compound & system & functional & remark & H/D KIE for the reverse step at 125 °C & H/D KIE for the reverse step at 400 °C \\
\hline
a Si dangling bond (backed by three C) near the interface of SiO2 on the polar faces of 4H-SiC (model 3) & 0.6 Å into the 4H-SiC from interface 1, the Si face, (0001), of 4H-SiC against SiO2, total charge 0, reaction: Si• + H2 → Si-H + H & r²SCAN + harmonic transition-state theory & one path at one site in one model; the released atom ends up bonded, not free; only H's modes are counted; no tunnelling; the same calculation in HSE06 missed its lab check & 4.1 & 2.3 \\
a Si dangling bond (backed by three Si) near the interface of SiO2 on Si0.75Ge0.25(001) strained to Si & 0.8 Å into the Si0.75Ge0.25 from interface 2, total charge -1, reaction: Si-H + H in a bond of the channel → bare Si + H2 & r²SCAN + harmonic transition-state theory & one path at one site in one model; the bonds that change differ from those named; the products have a lower arrangement; only H's modes are counted; no tunnelling; the same calculation in HSE06 missed its lab check & 3.7 & 2.6 \\
model 2 of the a-SiO2/a-InGaZnO4 interface with a nearby oxygen vacancy & 1.8 Å into the amorphous SiO2 from interface 1, total charge 0, reaction: Si-Si + a free H atom → Si• + H-Si, or a bridge of H & r²SCAN + harmonic transition-state theory & one path at one site in one model; may include a change elsewhere in the stack; only H's modes are counted; no tunnelling; not checked against measurements & 4.1 & 2.3 \\
trivalent silicon defect (neighbors: 2 Ge + 1 O) near the interface of Si-lattice-matched strained Si0.75Ge0.25(001) with a HfO2-on-SiO2 dielectric & 0.4 Å into the Si0.75Ge0.25 from interface 4, the lower (001) face of Si0.75Ge0.25 against SiO2, total charge 0, reaction: Si-H + HF → Si-F + H2 & r²SCAN + harmonic transition-state theory & one path at one site in one model; the products have a lower arrangement; only H's modes are counted; no tunnelling; not checked against measurements & 1.9 & 1.9 \\
host O atom near the interface of a-HfO2 on a-InGaZnO4 & 4.0 Å into the amorphous InGaZnO4 from interface 1, total charge +1, reaction: O-H → H on another O, sought towards the channel's middle & r²SCAN + harmonic transition-state theory & one path at one site in one model; may include a change elsewhere in the stack; only H's modes are counted, with one too many at the saddle; no tunnelling; not checked against measurements & 2.1 & 1.5 \\
a regular O atom near the interface of amorphous HfO2 on amorphous InGaZn4O7 & 6.7 Å into the amorphous InGaZn4O7 from interface 1, total charge +1, reaction: O-H → H on another O, sought towards the channel's middle & r²SCAN + harmonic transition-state theory & one path at one site in one model; only H's modes are counted, with one too many at the saddle; no tunnelling; not checked against measurements & 2.1 & 1.4 \\
oxygen vacancy (V_O) close to the interface between amorphous Al2O3 and amorphous InGa3Zn2O8 & 1.3 Å into the amorphous Al2O3 from interface 2, total charge +2, reaction: H in the O vacancy + H on a nearby anion → the vacancy + H2 & r²SCAN + harmonic transition-state theory & one path at one site in one model; only H's modes are counted, with one too many at the saddle; no tunnelling; not checked against measurements & 1.0 & 1.0 \\
regular Al-O bond near the interface of amorphous Al2O3 on β-Ga2O3(-201) & 1.7 Å into the amorphous Al2O3 from interface 1, total charge 0, reaction: among the atoms of Al-O + H2, a step that breaks Al-O and forms Al-H & r²SCAN + harmonic transition-state theory & one path at one site in one model; a more direct path may be much lower; an end point may not be fully relaxed; only H's modes are counted, with one too many at the saddle; no tunnelling; not checked against measurements & 1.8 & 1.3 \\
arsenic dangling bond with two Ga back-bond neighbors near the interface between Al2O3 and As-terminated GaAs(001) & 0.7 Å into the GaAs from interface 1, the upper As-terminated (001) face of GaAs against Al2O3, total charge +1, reaction: As-H + H in a bond of the channel → bare As + H2 & r²SCAN + harmonic transition-state theory & one path at one site in one model; the bonds that change differ from those named; an end point may not be fully relaxed; a higher saddle may be missing; more than one step, with one saddle converged; only H's modes are counted, with one too many at the saddle; no tunnelling; not checked against measurements & 1.5 & 1.4 \\
threefold-coordinated Si atom bonded to two Si and one O, close to the SiO2/Si(001) interface & 1.2 Å into the Si from interface 1, total charge 0, reaction: Si-H + H2O → Si-OH + H2 & r²SCAN + harmonic transition-state theory & one path at one site in one model; the products have a lower arrangement; only H's modes are counted; no tunnelling; not checked against measurements & 2.6 & 2.2 \\
an O vacancy near the interface of amorphous Al2O3 on amorphous In3GaZn2O8 & 6.7 Å into the amorphous In3GaZn2O8 from interface 2, total charge +1, reaction: H in the O vacancy → the vacancy + H on a nearby anion & r²SCAN + harmonic transition-state theory & one path at one site in one model; the products have a lower arrangement; only H's modes are counted; no tunnelling; not checked against measurements & 5.9 & 2.8 \\
As dangling bond backed by one As atom, one Ga atom and one In atom near the Al2O3 interface with the As-terminated (001) face of In0.5Ga0.5As & 1.4 Å into the In0.5Ga0.5As from interface 2, the lower As-terminated (001) face of In0.5Ga0.5As against Al2O3, total charge 0, reaction: among the atoms of As• + H2O, a step that breaks O-H and forms As-H & r²SCAN + harmonic transition-state theory & one path at one site in one model; a more direct path may be much lower; only H's modes are counted; no tunnelling; not checked against measurements & 2.2 & 1.8 \\